At the PBE0 level, Cu3In2GaSe6 (P-4m2) shows a theoretical lowest direct bandgap of 1.451 eV.